Crystal	Symmetry	Case	Functional	Cell volume per atom [Å³ per atom]
Ge<sub>2</sub>H<sub>4</sub>O<sub>2</sub>SSe	Pc	pressure: 3 GPa	r2SCAN+D3(BJ)	12.8